Simulation summary

RbGdCdSe3 (space group Cmcm, No. 63) was studied in r2SCAN+rVV10, where its magnetic moment equals 0.00 μB per atom. Ti5Fe4Au (space group P4/mmm) was studied in r2SCAN, where its magnetic moment equals 0.00 μB per atom. V4WRu3 (space group Pmmm, No. 47) was studied in r2SCAN, where its magnetic moment equals 0.16 μB per atom. Hf4TaZn3 (space group P4/mmm, No. 123) was studied in r2SCAN, where its magnetic moment equals 0.00 μB per atom.